Calculated properties

Sc2Pt2Sn (C2/c) by r²SCAN -> formation energy per atom -1.08 eV atom⁻¹
ordered RuGa0.5Al0.5 (P4/mmm, No. 123) by r²SCAN -> formation energy per atom -0.52 eV atom⁻¹
Rb2PaI4Br2 (C2/m) by r2SCAN+rVV10 -> formation energy per atom -1.60 eV atom⁻¹
C14H9Cl2N3O3S (P-1, No. 2) by r2SCAN+rVV10 -> formation energy per atom -0.11 eV atom⁻¹
Cr3(PO4)4 (Cccm, No. 66) by r2SCAN+U+rVV10 -> formation energy per atom -2.14 eV atom⁻¹
Ca3AuSn3Ge2 (P-62m) by r²SCAN -> formation energy per atom -0.57 eV atom⁻¹
Sr2TcH6 (Fm-3m, No. 225) by r²SCAN -> formation energy per atom -0.51 eV atom⁻¹
Ti11O18 (P1, No. 1) by r2SCAN+U -> formation energy per atom -3.17 eV atom⁻¹
Sc2Mg3Zn3 (R3m) by r²SCAN -> formation energy per atom -0.24 eV atom⁻¹
CaYbI4 (C2/m, No. 12) by r2SCAN+rVV10 -> formation energy per atom -1.80 eV atom⁻¹
Zn3Ga8 (Pm-3m, No. 221) by r²SCAN -> formation energy per atom 0.06 eV atom⁻¹
Nb8Rh (I4/mmm, No. 139) by r²SCAN -> formation energy per atom -0.16 eV atom⁻¹
FeNiSi4 (R-3m, No. 166) by r²SCAN -> formation energy per atom -0.28 eV atom⁻¹
CeZnGe (P63/mmc, No. 194) by r²SCAN -> formation energy per atom -0.74 eV atom⁻¹
Pd2AsSe (P21/c, No. 14) by r²SCAN -> formation energy per atom -0.33 eV atom⁻¹
LiCuFeO4 (Imma, No. 74) by r2SCAN+U -> formation energy per atom -1.28 eV atom⁻¹
B2 ScCu (Pm-3m, No. 221) by r²SCAN -> formation energy per atom -0.27 eV atom⁻¹
KCaCrBr6 (P-31c, No. 163) by r2SCAN+U+rVV10 -> formation energy per atom -1.62 eV atom⁻¹
RbMgRhF6 (Imma, No. 74) by r²SCAN -> formation energy per atom -2.80 eV atom⁻¹
K3PuNb2O9 (P-3m1, No. 164) by r²SCAN -> formation energy per atom -2.76 eV atom⁻¹
La4CoZn3 (P4/mmm) by r²SCAN -> formation energy per atom -0.23 eV atom⁻¹
decane (P-1, No. 2) by r2SCAN+rVV10 -> formation energy per atom -0.19 eV atom⁻¹
YPd5S (P4/mmm) by r²SCAN -> formation energy per atom -0.62 eV atom⁻¹
FrTl4Cl5 (Immm, No. 71) by r2SCAN+rVV10 -> formation energy per atom -1.37 eV atom⁻¹